According to HSE06 hybrid DFT, the orthorhombic TaRhP(010) surface [Pnma] (film thickness 5.6 Å) has a calculated band gap of 0.0 eV. In the lab, bulk TaRhP (C37 (Co2Si type), Pnma) shows a band gap of 0 eV (a metal, no gap).
At the GGA-PBEsol level, Pd_Ir in tetragonal UIrSi3 [I4mm] (1 in every 5 substituted) shows a lattice constant a of 4.127 Å, a lattice constant c of 9.674 Å, a mean distance from the doped site to its 5 nearest neighbours of 2.348 Å and a change in volume per atom of 0.113 %.
At the mBEEF level, rhombohedral TiTa5C3 [R3] shows a density of states within about 0.4 eV of the Fermi level of 0.460 states/eV per atom.
At the r2SCAN meta-GGA level, monoclinic Ca2Cu2Sn [C2/c] shows a calculated band gap of 0.0 eV.
According to MS0, Na_Li (6-fold site) in rhombohedral Li2MgCoF6 [R3] (1 in every 8 substituted) has a calculated widest gap near the Fermi level of 2.953 eV and a calculated gap between filled and empty levels of 2.953 eV.
According to DFT-LDA, a 2D sheet of monoclinic LiYI4 [P2/m] (1L) has an energy of formation of -1.7 eV per atom.
At the PBEsol+D3(BJ) level, the monoclinic LaAuS2(010) surface [C2/m] (film thickness 6.9 Å) shows an electron affinity of 3.3 eV.
At the GFN1-xTB (tight binding) level, trigonal Nb3S4 [P-3m1] shows a density of states within about 0.4 eV of the Fermi level of 1.092 states/eV per atom.